optB88-vdW//rev-vdW-DF2 run on C2H4 adsorbate on Ru/Si-terminated RuSi(110) in the CsCl structure (remark: the same calculation in rev-vdW-DF2 missed its lab check) finished: adsorption energy (negative if bound) = -0.92 eV, formation energy (against CH4(g) and H2(g)) = 1.39 eV
optB88-vdW//rev-vdW-DF2 run on SiBr2 adsorbed on Si-terminated t-WSi2(112) (remark: the same calculation in rev-vdW-DF2 missed its lab check) finished: adsorption energy (negative if bound) = -2.25 eV, formation energy (against HBr(g), SiH4(g) and H2(g)) = -2.52 eV
r²SCAN+rVV10 run on TMA on the clean IrO2(110) surface, coverage 0.83 per nm², intact (remark: this method missed its lab check; the thin slab distorts; counts from the monomer, though the vapour can be largely dimers; at best metastable, as a reacted form is lower in r2SCAN+rVV10) finished: adsorption energy (negative if bound) = -2.26 eV
ωB97M-V//r²SCAN+rVV10 run on MoO2Cl2 adsorbed on monolayer WSe2 (freestanding), coverage 0.66 per nm², intact (remark: not checked against measurements) finished: adsorption energy (negative if bound) = -0.50 eV